Simulation summary

Sc4N2S3 (Pnnm) by HSE => ΔEf -1.99 eV/atom
Cs2PtTe2 (Immm) by GGA-PBE => ΔEf -0.83 eV/atom
CaBePF (P4/nmm) by r²SCAN => ΔEf -2.14 eV/atom
Na4GeO3 (Cc) by r²SCAN => ΔEf -1.59 eV/atom
monoclinic TlYP2Se6 (P2_1) by HSEsol => ΔEf -0.75 eV/atom
tetragonal Na10Mn13P12 (P4mm) by r²SCAN => ΔEf -0.66 eV/atom
monoclinic PtTeSe (P2_1) by r2SCAN+D3 => ΔEf -0.31 eV/atom
monoclinic NaMo2O4 (Pm) by GGA-PBEsol => ΔEf -1.96 eV/atom